Computed values

Calculations on AlClF* → AlCl* + F* on Al/Ni-terminated NiAl(110) with rev-vdW-DF2 yield a TS Al···F distance (bond cleavage) of 2.78 angstrom, a ν‡ (magnitude of the imaginary frequency, fixed slab) of 65 cm⁻¹, a net QTAIM charge on the adsorbate in the transition state of -0.14 e and a ΔE_ZPE‡ for the forward reaction of -0.02 eV.
Calculations on the gas-phase dissociation AlH(SiMe3) → AlH + SiMe3 with PBE0-D3(BJ)//ωB97X-D3(BJ) (remark: not checked against measurements) yield a BDE at 0 K of 1.64 eV.
Calculations on Ti in place of one Si atom in the top plane of the Si-terminated NiSi2(111) surface (Ti relaxes off the site) with RPBE on rescaled rev-vdW-DF2 geometries (remark: the same calculation in rev-vdW-DF2 missed its lab check on pure metals) yield a ΔE_sub (Ti from Ti(s), Si to Si(s)) of -0.29 eV and a segregation energy E_seg with respect to the same type of site at a depth of 4.6 Å (negative if this site is favoured) of 0.21 eV.
Calculations on an In atom (neighbours O at 2.10, 2.11, 2.16, 2.17 and 2.21 Å; nearest metal Zn at 3.37 Å; 5.11 Å from the defect) at an O vacancy (charge +1; the missing O was bonded to 3 In; nearest metals In at 2.1 Å, In at 2.2 Å, In at 2.3 Å, Ga at 3.0 Å and Ga at 3.4 Å) in a-InGaZnO (In:Ga:Zn = 3:2:1) with r2SCAN (remark: not checked against measurements; a learned potential made the glass; it may ionize in a larger cell; this method's Ga and In couplings were 30 to 70% too small in two measured radicals; the isotropic part lacks core polarization; this form is never the stable one in HSE06) yield a Fermi contact term for ¹¹⁵In of 119 MHz, a principal hyperfine parameter A_ii of ¹¹⁵In (smallest in magnitude) of 117 MHz, a ¹¹⁵In HFCC (intermediate-magnitude principal component) of 117 MHz and a ¹¹⁵In hyperfine interaction along the principal axis of strongest coupling of 123 MHz.
With r²SCAN+rVV10, we obtain for the reaction Si-N + HF → Si-F + H-N of one molecule with one Si-N bond in hydrogenated amorphous silicon carbon nitride (SiCN:H) with 21 at.% H (model composition Si₄₆N₃₂C₂₆H₂₈) (at one 1.79 Å bond picked for a low product, with the attacked Si bonded to 1 H and 3 N, and the leaving N to 3 Si at angles of 89° and 120° to the bond, in the product) (remark: the glass is a bond-switching model) a net atomic charge on the attacked Si (Bader) of 3.05 e, a Bader charge of the leaving nitrogen of -2.01 e, an AIM charge on the fluorine atom from the reactant molecule of -0.87 e and a net Bader charge on the transferring H of 0.45 e.
Calculations on the reaction O-H* + hexyne → O-(hexyne·H)* (hexyne = 3-hexyne) on methylated amorphous SiO2 (a model of SiOCH), with 2.8 Si-CH3 and 1.4 OH per nm² (1.45 nm² cell, gas at 10 Pa) with transition-state theory on HSE06-D3(BJ)//r²SCAN+rVV10 (remark: r2SCAN+rVV10 missed its lab check on sticking probabilities; one patch of a glass that a learned potential made; the slab may have a lower form) yield an Arrhenius activation energy for reaction from the adsorbed state (250 °C) of 2.05 eV, a log10 of the rate constant from the adsorbed state in s⁻¹ at 250 °C of -8.2, a lg(k_rev/s⁻¹), T = 250 °C of -14.2 and a lg of the reactive collision probability at the surface at 250 °C of -17.7.
Calculations on Y–Gd co-doped polar o-phase Hf₀.₅Zr₀.₅O₂ (Pca2_1) with Y on 6.25% and Gd on 6.25% of cation sites, compensated by vacancies on 3.12% of O sites (fully relaxed, one Hf₁₄Zr₁₄Y₂Gd₂O₆₂ special quasirandom structure (SQS), single-domain, x_1 along the long axis and x_3 along P, with P referenced to fluorite) with HSE06 (remark: not checked against measurements) yield an elastic constant C11 of 315 GPa, an elastic constant C22 of 381 GPa, an elastic constant C33 of 385 GPa, an elastic constant C23 of 130 GPa, an elastic constant C13 of 101 GPa and an elastic constant C12 of 133 GPa.
Calculations on Co guest atoms at the symmetric (11-22)[1-100] tilt boundary of hcp Ru (sitting substitutionally on Ru positions, solute excess counted as 1.06 solute atoms per nm²) with PBEsol (remark: the functionals differ on the solute's moment) yield a cobalt solute magnetic moment of 0.00 μ_B.
With r2SCAN, we obtain for a substitutional nitrogen impurity (N_O) in an amorphous oxide of Ga and Zn in the atomic ratio 1:1 (O site, d(Ga–O) = 1.80, 1.83 Å and d(Zn–O) = 1.95 Å in the defect-free cell) (remark: a learned potential made the glass; not checked against measurements, and a related check on crystals missed; a single hole may be bound too weakly; one site in one model) a (+1/0) defect level below the bottom of the conduction band of 1.24 eV, a (0/-1) defect level below the bottom of the conduction band of 0.43 eV, a (+1/0) defect level above the top of the valence band of 0.52 eV and a (0/-1) defect level above the top of the valence band of 1.33 eV.
Calculations on an H atom (neighbours Zn at 1.70 Å (which has 3 O), Zn at 1.99 Å (3 O), In at 2.07 Å (5 O); nearest O at 2.62 and 2.73 Å) at an O vacancy holding one H (charge +1; as H on metal; the missing O was bonded to 1 In and 3 Zn; nearest metals Zn at 1.8 Å, Zn at 2.0 Å, In at 2.2 Å, Zn at 2.6 Å and Ga at 3.3 Å) in amorphous InGaZnO4 with LAK on r²SCAN geometries (remark: such values missed their lab check, which had only other elements; a learned potential made the glass) yield a ²H quadrupole coupling constant C_Q of -0.038 MHz and an asymmetry parameter η of the electric field gradient tensor of 0.62.
Calculations on the first transition state in the aqueous cleavage of the Ge-H bond of GeH(SiH3)(OH)-H (a cluster model of SiGe) by OH⁻ (3 further explicit waters, etchant at 1 mol/L, associative path; at this point: Ge-O forms and H transfer) with ωB97M-V/SMD//B3LYP-D4 yield a Ge-H Wiberg bond order (bond to the leaving group) of 0.94, an intrinsic atomic orbital partial charge on the central germanium atom of 0.64 e, an IAO charge on the leaving H of -0.10 e and a WBI(Ge–O, forming) of 0.21.
Calculations on NO adsorbed on Al/Ir-terminated IrAl(110) (A = 1.02 nm²) with r²SCAN+rVV10//rev-vdW-DF2 (remark: not checked against measurements; may be too high, as it was run without spin) yield a mean adsorption energy per adsorbate at 1.0 per nm² (negative values mean binding) of -2.02 eV, a mean adsorption energy per adsorbate at 3.9 per nm² (negative values mean binding) of -1.91 eV, a mean adsorption energy per adsorbate at 5.9 per nm² (negative values mean binding) of -1.82 eV, a mean adsorption energy per adsorbate at 7.8 per nm² (negative values mean binding) of -1.78 eV and a mean adsorption energy per adsorbate at 11.7 per nm² (negative values mean binding) of -1.42 eV.